Calculated properties

We ran ωB97X-D3(BJ) on the transition structure for forming AlH(CH2)(CH3) and H2O from AlH(CH3)2 and OH by gas-phase abstraction (doublet PES) and found that its imaginary frequency magnitude is 1258 cm⁻¹, its aluminum–oxygen interatomic distance for the additional bond joining the reactants is 1.89 Å, its Al-O Mayer bond order (extra bond between the reactants) is 0.65, its Hirshfeld partial charge summed over the first reactant's atoms is 0.10 e and its net unpaired spin population on the atoms from the first reactant is 0.94. When the transition state for the gas-phase protolysis reaction MoOCl4 + CH3OH → MoO(CH3O)Cl3 + HCl (singlet PES) is calculated with ωB97X-D3(BJ), the imaginary frequency magnitude is 894 cm⁻¹ and the Hirshfeld partial charge summed over the first reactant's atoms is -0.07 e.